Calculated properties

We ran r2SCAN meta-GGA on Zn2AgHf in Cmcm, no. 63 and found that its unscreened plasma energy of free electrons is 4.07 eV, its least unscreened plasma energy over polarisations is 3.62 eV, its lowest plasmon is 13.19 eV, its plasmonic quality −ε1/ε2 at 633 nm is 0.02, its sunlight absorbed by an opaque piece is 41 % and its daylight through a 10 nm film is 23 %.
When Sc2BaS3 in P-3m1, no. 164 is calculated with r2SCAN meta-GGA, the unscreened plasma energy of free electrons is 4.12 eV, the least unscreened plasma energy over polarisations is 3.67 eV, the lowest plasmon is 2.21 eV, the width of clear window above plasmon is 0.00 eV, the plasmonic quality −ε1/ε2 at 633 nm is 0.95 and the sunlight absorbed by an opaque piece is 45 %.
When Ag2RhLa in I4/mmm, no. 139 is calculated with r2SCAN meta-GGA, the unscreened plasma energy of free electrons is 3.75 eV, the lowest plasmon is 10.72 eV, the interband onset is 0.42 eV, the sunlight absorbed by an opaque piece is 51 %, the daylight through a 10 nm film is 19 % and the width of hyperbolic range is 0.00 eV.
We ran r²SCAN+rVV10 on Sn4SbAsTe2 in P2/m, no. 10 and found that its unscreened plasma energy of free electrons is 6.12 eV, its least unscreened plasma energy over polarisations is 5.69 eV, its lowest plasmon is 15.25 eV, its plasmonic quality −ε1/ε2 at 633 nm is 0.66, its sunlight absorbed by an opaque piece is 27 % and its daylight through a 10 nm film is 12 %.
We ran r2SCAN meta-GGA on Zr2HfN3 in P-3m1, no. 164 and found that its unscreened plasma energy of free electrons is 8.14 eV, its least unscreened plasma energy over polarisations is 7.85 eV, its lowest plasmon is 3.36 eV, its width of clear window above plasmon is 0.15 eV, its plasmonic quality −ε1/ε2 at 633 nm is 8.3 and its sunlight absorbed by an opaque piece is 10 %.
When Pt7Al3 in C2/m is calculated with r2SCAN meta-GGA, the unscreened plasma energy of free electrons is 3.45 eV, the least unscreened plasma energy over polarisations is 3.06 eV, the lowest plasmon is 20.68 eV, the sunlight absorbed by an opaque piece is 41 %, the daylight through a 10 nm film is 19 % and the width of hyperbolic range is 0.00 eV.
When Au4BaSi in Cmcm, no. 63 is calculated with r2SCAN meta-GGA, the unscreened plasma energy of free electrons is 3.53 eV, the least unscreened plasma energy over polarisations is 3.20 eV, the plasmonic quality −ε1/ε2 at 633 nm is 0.58, the sunlight absorbed by an opaque piece is 37 %, the daylight through a 10 nm film is 33 % and the width of hyperbolic range is 0.00 eV.
We ran r2SCAN meta-GGA on GaSr2Si3 in Pmm2, no. 25 and found that its unscreened plasma energy of free electrons is 4.36 eV, its least unscreened plasma energy over polarisations is 2.95 eV, its lowest plasmon is 1.96 eV, its width of clear window above plasmon is 0.00 eV, its sunlight absorbed by an opaque piece is 48 % and its daylight through a 10 nm film is 53 %.
When Zn5Ag5Mg2 in C2/m, no. 12 is calculated with r2SCAN meta-GGA, the unscreened plasma energy of free electrons is 7.29 eV, the least unscreened plasma energy over polarisations is 6.71 eV, the lowest plasmon is 9.19 eV, the plasmonic quality −ε1/ε2 at 633 nm is 0.98, the sunlight absorbed by an opaque piece is 21 % and the daylight through a 10 nm film is 23 %.
We ran r2SCAN meta-GGA on Al3ZnPt4Y2 in P-4m2, no. 115 and found that its unscreened plasma energy of free electrons is 4.47 eV, its least unscreened plasma energy over polarisations is 3.40 eV, its lowest plasmon is 14.21 eV, its plasmonic quality −ε1/ε2 at 633 nm is 0.57, its sunlight absorbed by an opaque piece is 37 % and its daylight through a 10 nm film is 37 %.
We ran r2SCAN meta-GGA on Au7Sr2Ge in P-4m2, no. 115 and found that its unscreened plasma energy of free electrons is 4.22 eV, its least unscreened plasma energy over polarisations is 3.24 eV, its plasmonic quality −ε1/ε2 at 633 nm is 0.70, its sunlight absorbed by an opaque piece is 36 %, its daylight through a 10 nm film is 39 % and its width of hyperbolic range is 0.00 eV.
We ran r2SCAN meta-GGA on Sn4Pt2Ir in R-3m, no. 166 and found that its unscreened plasma energy of free electrons is 5.84 eV, its least unscreened plasma energy over polarisations is 4.10 eV, its lowest plasmon is 15.10 eV, its plasmonic quality −ε1/ε2 at 633 nm is 0.03, its sunlight absorbed by an opaque piece is 41 % and its daylight through a 10 nm film is 29 %.
When Co2NbMg in P4/mmm, no. 123 is calculated with r2SCAN meta-GGA, the unscreened plasma energy of free electrons is 3.34 eV, the least unscreened plasma energy over polarisations is 1.94 eV, the lowest plasmon is 14.35 eV, the sunlight absorbed by an opaque piece is 47 %, the daylight through a 10 nm film is 20 % and the width of hyperbolic range is 0.00 eV.
When ZrTa2 in P63/mmc is calculated with r2SCAN meta-GGA, the unscreened plasma energy of free electrons is 3.29 eV, the least unscreened plasma energy over polarisations is 3.07 eV, the lowest plasmon is 19.35 eV, the sunlight absorbed by an opaque piece is 36 %, the daylight through a 10 nm film is 15 % and the width of hyperbolic range is 0.00 eV.
When Sr2LaAu2 in P4/mbm is calculated with r2SCAN meta-GGA, the unscreened plasma energy of free electrons is 2.65 eV, the lowest plasmon is 8.52 eV, the plasmonic quality −ε1/ε2 at 633 nm is 0.55, the sunlight absorbed by an opaque piece is 38 %, the daylight through a 10 nm film is 38 % and the width of hyperbolic range is 0.00 eV.
When Nb2Pd2Pt in Immm is calculated with r2SCAN meta-GGA, the unscreened plasma energy of free electrons is 5.68 eV, the least unscreened plasma energy over polarisations is 3.61 eV, the lowest plasmon is 12.21 eV, the sunlight absorbed by an opaque piece is 38 %, the daylight through a 10 nm film is 20 % and the width of hyperbolic range is 0.00 eV.
We ran r2SCAN meta-GGA on Sr2Au2Sn in C2/c and found that its unscreened plasma energy of free electrons is 2.57 eV, its least unscreened plasma energy over polarisations is 1.78 eV, its lowest plasmon is 9.73 eV, its plasmonic quality −ε1/ε2 at 633 nm is 0.47, its sunlight absorbed by an opaque piece is 40 % and its daylight through a 10 nm film is 35 %.
We ran r2SCAN meta-GGA on rock-salt GaTe in Fm-3m and found that its unscreened plasma energy of free electrons is 7.61 eV, its lowest plasmon is 1.56 eV, its interband onset is 1.38 eV, its width of clear window above plasmon is 0.00 eV, its sunlight absorbed by an opaque piece is 34 % and its daylight through a 10 nm film is 14 %.
We ran r2SCAN meta-GGA on Ir3CaGe7 in R-3c, no. 167 and found that its unscreened plasma energy of free electrons is 2.63 eV, its least unscreened plasma energy over polarisations is 2.02 eV, its lowest plasmon is 18.65 eV, its sunlight absorbed by an opaque piece is 51 %, its daylight through a 10 nm film is 21 % and its width of hyperbolic range is 0.00 eV.
We ran r2SCAN meta-GGA on Au2Ag in Cmcm, no. 63 and found that its unscreened plasma energy of free electrons is 8.26 eV, its least unscreened plasma energy over polarisations is 7.91 eV, its plasmonic quality −ε1/ε2 at 633 nm is 6.5, its sunlight absorbed by an opaque piece is 18 %, its daylight through a 10 nm film is 65 % and its width of hyperbolic range is 0.00 eV.
We ran r2SCAN meta-GGA on Co5AgS8 in F-43m, no. 216 and found that its unscreened plasma energy of free electrons is 1.73 eV, its lowest plasmon is 22.22 eV, its sunlight absorbed by an opaque piece is 58 %, its daylight through a 10 nm film is 32 % and its mean interband ε2 from 800 to 2500 nm is 15.
When AgPtSr3 in Cmmm, no. 65 is calculated with r2SCAN meta-GGA, the unscreened plasma energy of free electrons is 1.92 eV, the least unscreened plasma energy over polarisations is 1.68 eV, the lowest plasmon is 5.98 eV, the plasmonic quality −ε1/ε2 at 633 nm is 0.62, the sunlight absorbed by an opaque piece is 45 % and the daylight through a 10 nm film is 51 %.
We ran r2SCAN meta-GGA on Ti3C2S in P63/mmc, no. 194 and found that its unscreened plasma energy of free electrons is 2.50 eV, its least unscreened plasma energy over polarisations is 2.26 eV, its lowest plasmon is 22.44 eV, its sunlight absorbed by an opaque piece is 48 %, its daylight through a 10 nm film is 33 % and its width of hyperbolic range is 0.00 eV.
When Ca2PdAuP2 in P-6m2 is calculated with r2SCAN meta-GGA, the unscreened plasma energy of free electrons is 4.12 eV, the least unscreened plasma energy over polarisations is 0.24 eV, the lowest plasmon is 1.59 eV, the interband onset is 0.55 eV, the width of clear window above plasmon is 0.00 eV and the sunlight absorbed by an opaque piece is 54 %.